Calculated properties

When Be [P63/mmc] (in shear on (10-10) along [-12-10], other stresses relaxed) is calculated with DFT-r2SCAN (remark: not checked against measurements), the engineering shear strain γ at the ideal shear strength is 14.9 %.

We ran RPBE on NiAl [Pm-3m] (in shear on (001) along [100], other stresses relaxed) (remark: not checked against measurements; in r2SCAN an instability sets in before the peak) and found that its engineering shear strain γ at the ideal shear strength is 22.3 %.